First-principles data

| crystal | symmetry | system | theory | remark | γ_surf [J/m^2] |
|---|---|---|---|---|---|
| WSi₂B₂ | Aea2, #41 | (211) facet | r2SCAN | may be polar | 2.16 |